Task: estimate the B3LYP-D4/C-PCM result for the first intermediate in the aqueous cleavage of the Si-B bond of SiF3-BH3⁻ (a cluster model of boron-doped silicon) by water (3 further explicit waters, in pure water, associative path; at this point: adduct).
Answer: r(Si–B_leaving) 2.001 Å, Si–O bond distance (new bond) 1.737 Å and new bond–leaving group bond angle 124 deg

Q: What does B3LYP-D4/C-PCM give for the first transition state in the aqueous cleavage of the Si-B bond of SiH2(OH)-BH3⁻ (a cluster model of boron-doped silicon) by HF with H3O⁺ (3 further explicit waters, etchant at 1 mol/L, its parts already together, direct path with no adduct; at this point: H transfer)?
A: The r(Si–B_leaving) is 1.999 Å and the imaginary frequency (absolute value) is 376 cm^-1.